Mn₅Sr₅O₁₃ (P4/m, No. 83) was studied in r2SCAN+U, where its K/G equals 1.55, its v_l equals 6.80 km/s, its transverse sound velocity equals 4.00 km/s, its average sound velocity equals 4.44 km/s, its characteristic Debye temperature Θ equals 572 K and its minimum phonon thermal conductivity equals 1.5 W m⁻¹ K⁻¹.
Sc2MgZr2 (P-3m1) was studied in DFT (r2SCAN) (remark: metallic, and in good metals electrons carry most of the heat), where its K/G equals 1.85, its v_l equals 5.19 km/s, its transverse sound velocity equals 2.91 km/s, its average sound velocity equals 3.24 km/s, its characteristic Debye temperature Θ equals 334 K and its minimum phonon thermal conductivity equals 0.74 W m⁻¹ K⁻¹.
CoTa₂Si₂ (C2/m, No. 12) was studied in DFT (r2SCAN) (remark: metallic, and in good metals electrons carry most of the heat), where its K/G equals 1.79, its v_l equals 5.94 km/s, its transverse sound velocity equals 3.36 km/s, its average sound velocity equals 3.74 km/s, its characteristic Debye temperature Θ equals 462 K and its minimum phonon thermal conductivity equals 1.2 W m⁻¹ K⁻¹.
Within DFT (r2SCAN), Ir₃Rh₃Sc₂B₄ (P2/m, No. 10) (remark: metallic, and in good metals electrons carry most of the heat) is found to have a K/G of 2.05, a v_l of 6.13 km/s, a transverse sound velocity of 3.33 km/s, an average sound velocity of 3.72 km/s, a characteristic Debye temperature Θ of 475 K and a minimum phonon thermal conductivity of 1.3 W m⁻¹ K⁻¹.
Within DFT (r2SCAN), Pd₅Mg (Cmmm, No. 65) (remark: metallic, and in good metals electrons carry most of the heat) is found to have a K/G of 3.06, a v_l of 4.69 km/s, a transverse sound velocity of 2.24 km/s, an average sound velocity of 2.52 km/s, a characteristic Debye temperature Θ of 304 K and a minimum phonon thermal conductivity of 0.84 W m⁻¹ K⁻¹.
Sc₅As₂Te₂ (Cmce, No. 64) was studied in DFT (r2SCAN) (remark: metallic, and in good metals electrons carry most of the heat), where its K/G equals 1.71, its v_l equals 4.87 km/s, its transverse sound velocity equals 2.79 km/s, its average sound velocity equals 3.10 km/s, its characteristic Debye temperature Θ equals 330 K and its minimum phonon thermal conductivity equals 0.74 W m⁻¹ K⁻¹.
NaCl-type cerium arsenide was studied in r2SCAN+rVV10 (remark: metallic, and in good metals electrons carry most of the heat), where its K/G equals 1.34, its v_l equals 4.44 km/s, its transverse sound velocity equals 2.71 km/s, its average sound velocity equals 3.00 km/s, its characteristic Debye temperature Θ equals 295 K and its minimum phonon thermal conductivity equals 0.60 W m⁻¹ K⁻¹.
Within DFT (r2SCAN), η-Fe₅Si₃ (remark: metallic, and in good metals electrons carry most of the heat) is found to have a K/G of 2.25, a v_l of 6.59 km/s, a transverse sound velocity of 3.48 km/s, an average sound velocity of 3.89 km/s, a characteristic Debye temperature Θ of 514 K and a minimum phonon thermal conductivity of 1.5 W m⁻¹ K⁻¹. In the lab, Fe5Si3 (P63/mcm) shows a Debye temperature of 423 K (calorimetric).
Within DFT (r2SCAN), V3Mn4Ge (Pmmm) (remark: metallic, and in good metals electrons carry most of the heat) is found to have a K/G of 1.36, a v_l of 5.52 km/s, a transverse sound velocity of 3.37 km/s, an average sound velocity of 3.72 km/s, a characteristic Debye temperature Θ of 462 K and a minimum phonon thermal conductivity of 1.2 W m⁻¹ K⁻¹.
ScLa₃ (Pm-3m, No. 221) was studied in DFT (r2SCAN) (remark: metallic, and in good metals electrons carry most of the heat), where its K/G equals 1.57, its v_l equals 3.15 km/s, its transverse sound velocity equals 1.85 km/s, its average sound velocity equals 2.05 km/s, its characteristic Debye temperature Θ equals 189 K and its minimum phonon thermal conductivity equals 0.36 W m⁻¹ K⁻¹.
Within DFT (r2SCAN), Y₄SrS₆ (Cmcm, No. 63) (remark: metallic, and in good metals electrons carry most of the heat) is found to have a K/G of 1.86, a v_l of 5.54 km/s, a transverse sound velocity of 3.10 km/s, an average sound velocity of 3.45 km/s, a characteristic Debye temperature Θ of 359 K and a minimum phonon thermal conductivity of 0.80 W m⁻¹ K⁻¹.
ZnAu₃La₂Si₄ (P-4m2, No. 115) was studied in DFT (r2SCAN) (remark: metallic, and in good metals electrons carry most of the heat), where its K/G equals 2.57, its v_l equals 4.33 km/s, its transverse sound velocity equals 2.19 km/s, its average sound velocity equals 2.46 km/s, its characteristic Debye temperature Θ equals 272 K and its minimum phonon thermal conductivity equals 0.67 W m⁻¹ K⁻¹.